low-cristobalite SiO2 (101) facet terminated by single silanols at 4.9/nm², N atom (in C4H12NO3Si; bonded to 2 C and Si; accepting an H bond from O) of the adsorbed product of the step O-SiH2(NEt2)* + O3 → O-SiH(NEt2)(OOOH)* (earlier: SiH2(NEt2)2 binds at O-H and loses NEt2 as HNEt2), 0.61 nm⁻² coverage by PBEsol ΔSCF on r2SCAN+rVV10 geometries (remark: its lab check passed, but had no case like this; the product may have lower forms) → N 1s core ionization energy (relative to the vacuum level of the surface with no adsorbate, calibrated using one experimental peak) 404.51 eV
bare (10-10)-oriented β-Si3N4 surface, surface N atom (bonded to 3 Si; 2.0 Å below the adsorbate-free surface's top heavy atom; N-Si 1.74 to 1.77 Å; one of 2 alike) beside reacted SiH4 (split into SiH3 (on N) and H (on Si)), 0.76 nm⁻² coverage by PBEsol ΔSCF on r2SCAN+rVV10 geometries (remark: its lab check passed, but had no case like this; other products may be lower) → N 1s core ionization energy (relative to the vacuum level of the surface with no adsorbate, calibrated using one experimental peak) 403.38 eV, EB(N 1s) − EB(substrate N 1s) -0.28 eV
amorphous HfO2 with 6.7 OH groups/nm², N atom (in C6H16HfN2; bonded to 2 C and Hf; one of 2 alike) of the adsorbed product of the step O-H* + O-Hf(NEtMe)3* → (O)2Hf(NEtMe)2* + HNEtMe (earlier: Hf(NEtMe)4 binds at O-H and loses NEtMe as HNEtMe), 0.84 nm⁻² coverage by r2SCAN ΔSCF on r2SCAN+rVV10 geometries (remark: its lab check passed, but had no case like this; one small patch, and a learned potential made the glass; the product may have lower forms) → N 1s core ionization energy (relative to the vacuum level of the surface with no adsorbate, calibrated using one experimental peak) 401.81 eV
TiN(111) with a full NH adlayer extending the nitrogen sublattice, N atom (in C4H13N2Si; bonded to 2 C and Si; accepting an H bond from N; one of 2 alike) of the adsorbed product of the step N-H* + SiH(NMe2)3 → N-SiH(NMe2)2* + HNMe2, 1.08 nm⁻² coverage by r2SCAN ΔSCF on r2SCAN+rVV10 geometries (remark: its lab check passed, but had no case like this; an idealized termination; the product may have lower forms; the hole is probably overscreened in this small cell) → N 1s core-level binding energy (CLBE, Fermi-level reference, aligned to one measured peak) 399.56 eV, EB(N 1s) − EB(substrate N 1s) 2.34 eV, N 1s XPS shift due to final-state effects, measured from the substrate's own peak 2.24 eV
amorphous Al2O3 with 7.2 OH per nm², N atom (in NH; bonded to H, and to O of the surface; accepting an H bond from O) of reacted atomic N (turned into NH (with H from the slab, on O)), coverage 0.90 per nm² by HSE06 ΔSCF on r2SCAN+rVV10 geometries (remark: its lab check passed, but had no case like this; one small patch, and a learned potential made the glass; the surface is metastable, as it has a lower form; other products may be lower; less sure, as electrons probably drifted into a level that the hole pulls down; about the mean of a spin-split line) → N 1s core ionization energy (relative to the vacuum level of the surface with no adsorbate, calibrated using one experimental peak) 405.44 eV
bare AlN(10-10) surface, N atom (in C9H24HfN3; bonded to 2 C and Hf, and to Al of the surface; one of 2 alike) of reacted Hf(NEtMe)4 (split into C9H24HfN3 (on Al and N) and C3H8N (on Al)), 0.59 nm⁻² coverage by PBEsol ΔSCF on r2SCAN+rVV10 geometries (remark: its lab check passed, but had no case like this; other products may be lower) → N 1s core ionization energy (relative to the vacuum level of the surface with no adsorbate, calibrated using one experimental peak) 403.70 eV, EB(N 1s) − EB(substrate N 1s) 2.35 eV
hydroxylated (0001) slab of wurtzite ZnO (bridging OH: 5.6 nm⁻²), N atom (in C4H13N2Si; bonded to 2 C and Si; one of 2 alike) of the adsorbed product of the step O-H* + SiH(NMe2)3 → O-SiH(NMe2)2* + HNMe2, 0.92 nm⁻² coverage by r2SCAN ΔSCF on r2SCAN+rVV10 geometries (remark: its lab check passed, but had no case like this; the slab has an unscreened polarization field; the slab's own field lowers the top's lines by roughly 0.2 eV against the substrate's; the product may have lower forms) → N 1s core ionization energy (relative to the vacuum level of the surface with no adsorbate, calibrated using one experimental peak) 402.29 eV